Computed values

orthorhombic Ba1 O3 Sr2 in No. 71, Imm2 configuration / optPBE-vdW (remark: doubtful: it includes the strain energy of another functional's geometry) / energy difference ΔE with respect to the Immm ordered configuration: 0.002 meV atom⁻¹